{"compound": "Cd2HgMgSe4", "space_group": "I-42m", "method": "r2SCAN+rVV10 and r2SCAN", "highest longitudinal piezoelectric constant e [C m⁻²]": 0.29, "maximum longitudinal piezoelectric coefficient d33* [pC/N]": 6.6, "max. shear d coefficient [pC/N]": 11.7, "magnitude of the hydrostatic piezoelectric strain constant [pC/N]": 0.0, "maximum g33 over all directions [mV m/N]": 65.7, "max. coupling kt² [%]": 1.0}
{"compound": "Cu2HgS4Si", "space_group": "I-42m", "method": "DFT-r2SCAN", "highest longitudinal piezoelectric constant e [C m⁻²]": 0.48, "maximum longitudinal piezoelectric coefficient d33* [pC/N]": 6.0, "max. shear d coefficient [pC/N]": 15.0, "magnitude of the hydrostatic piezoelectric strain constant [pC/N]": 0.0, "maximum g33 over all directions [mV m/N]": 49.9, "max. coupling kt² [%]": 1.4}
{"compound": "O8V2W", "space_group": "Cm", "method": "DFT-r2SCAN", "highest longitudinal piezoelectric constant e [C m⁻²]": 1.94, "maximum longitudinal piezoelectric coefficient d33* [pC/N]": 29.5, "max. shear d coefficient [pC/N]": 62.7, "magnitude of the hydrostatic piezoelectric strain constant [pC/N]": 15.9, "maximum g33 over all directions [mV m/N]": 310, "max. coupling kt² [%]": 22.6}
{"compound": "Cu2VO3(PO4)", "space_group": "Cm", "method": "r2SCAN and HSE06", "highest longitudinal piezoelectric constant e [C m⁻²]": 0.56, "magnitude of the hydrostatic piezoelectric strain constant [pC/N]": 6.8, "max. coupling kt² [%]": 2.1, "maximum e31,f [C m⁻²]": 0.58, "highest figure of merit for piezoelectric energy harvesting [GPa]": 4.0}
{"compound": "BeCd2O3", "space_group": "Cmc2_1", "method": "DFT-r2SCAN", "highest longitudinal piezoelectric constant e [C m⁻²]": 2.02, "maximum longitudinal piezoelectric coefficient d33* [pC/N]": 25.0, "max. shear d coefficient [pC/N]": 32.1, "magnitude of the hydrostatic piezoelectric strain constant [pC/N]": 2.7, "maximum g33 over all directions [mV m/N]": 129, "max. coupling kt² [%]": 15.3}
{"compound": "zinc blende BP", "space_group": "F-43m", "method": "DFT-r2SCAN", "highest longitudinal piezoelectric constant e [C m⁻²]": 0.15, "maximum longitudinal piezoelectric coefficient d33* [pC/N]": 0.4, "max. shear d coefficient [pC/N]": 0.7, "magnitude of the hydrostatic piezoelectric strain constant [pC/N]": 0.0, "maximum g33 over all directions [mV m/N]": 4.9, "max. coupling kt² [%]": 0.1}
{"compound": "Cd2Zn2TeSe3", "space_group": "C2", "method": "r2SCAN+rVV10 and r2SCAN", "highest longitudinal piezoelectric constant e [C m⁻²]": 0.15, "maximum longitudinal piezoelectric coefficient d33* [pC/N]": 2.6, "max. shear d coefficient [pC/N]": 4.4, "magnitude of the hydrostatic piezoelectric strain constant [pC/N]": 0.3, "maximum g33 over all directions [mV m/N]": 29.1, "max. coupling kt² [%]": 0.3}
{"compound": "Cu2CoSiS4", "space_group": "I-42m", "method": "r2SCAN and PBEsol+U", "highest longitudinal piezoelectric constant e [C m⁻²]": 0.16, "maximum longitudinal piezoelectric coefficient d33* [pC/N]": 1.6, "max. shear d coefficient [pC/N]": 4.1, "magnitude of the hydrostatic piezoelectric strain constant [pC/N]": 0.0, "maximum g33 over all directions [mV m/N]": 14.5, "max. coupling kt² [%]": 0.1}
{"compound": "B3H4Na3O8", "space_group": "Cc", "method": "DFT-r2SCAN", "highest longitudinal piezoelectric constant e [C m⁻²]": 0.59, "maximum longitudinal piezoelectric coefficient d33* [pC/N]": 12.3, "max. shear d coefficient [pC/N]": 19.1, "magnitude of the hydrostatic piezoelectric strain constant [pC/N]": 9.4, "maximum g33 over all directions [mV m/N]": 176, "max. coupling kt² [%]": 5.0}
{"compound": "Ag3AuSe2", "space_group": "R32", "method": "DFT-r2SCAN", "highest longitudinal piezoelectric constant e [C m⁻²]": 0.21, "maximum longitudinal piezoelectric coefficient d33* [pC/N]": 13.5, "max. shear d coefficient [pC/N]": 28.7, "magnitude of the hydrostatic piezoelectric strain constant [pC/N]": 0.0, "maximum g33 over all directions [mV m/N]": 97.5, "max. coupling kt² [%]": 0.5}
{"compound": "AlMg2O6V", "space_group": "R3", "method": "DFT-r2SCAN", "highest longitudinal piezoelectric constant e [C m⁻²]": 3.81, "maximum longitudinal piezoelectric coefficient d33* [pC/N]": 28.4, "max. shear d coefficient [pC/N]": 54.1, "magnitude of the hydrostatic piezoelectric strain constant [pC/N]": 14.2, "maximum g33 over all directions [mV m/N]": 96.3, "max. coupling kt² [%]": 25.0}
{"compound": "Ag4S4Zr", "space_group": "I-42m", "method": "DFT-r2SCAN", "highest longitudinal piezoelectric constant e [C m⁻²]": 0.27, "magnitude of the hydrostatic piezoelectric strain constant [pC/N]": 0.0, "maximum e31,f [C m⁻²]": 0.43}
{"compound": "Bi2NiO6Pt", "space_group": "R3", "method": "r2SCAN+U and HSE06", "highest longitudinal piezoelectric constant e [C m⁻²]": 2.63, "maximum longitudinal piezoelectric coefficient d33* [pC/N]": 18.9, "max. shear d coefficient [pC/N]": 33.4, "magnitude of the hydrostatic piezoelectric strain constant [pC/N]": 18.3, "maximum g33 over all directions [mV m/N]": 77.7, "max. coupling kt² [%]": 19.3}
{"compound": "BaBiO6SbSr", "space_group": "R3", "method": "DFT-r2SCAN", "highest longitudinal piezoelectric constant e [C m⁻²]": 1.55, "magnitude of the hydrostatic piezoelectric strain constant [pC/N]": 5.8}
{"compound": "Cr3GaSe8Ti", "space_group": "R3m", "method": "r2SCAN and PBEsol+U", "highest longitudinal piezoelectric constant e [C m⁻²]": 0.16, "maximum longitudinal piezoelectric coefficient d33* [pC/N]": 2.3, "max. shear d coefficient [pC/N]": 5.5, "magnitude of the hydrostatic piezoelectric strain constant [pC/N]": 0.3, "maximum g33 over all directions [mV m/N]": 16.9, "max. coupling kt² [%]": 0.2}
{"compound": "19H-SiC", "space_group": "P3m1", "method": "DFT-r2SCAN", "highest longitudinal piezoelectric constant e [C m⁻²]": 0.08, "maximum longitudinal piezoelectric coefficient d33* [pC/N]": 0.2, "max. shear d coefficient [pC/N]": 0.2, "magnitude of the hydrostatic piezoelectric strain constant [pC/N]": 0.1, "maximum g33 over all directions [mV m/N]": 1.7, "max. coupling kt² [%]": 0.0}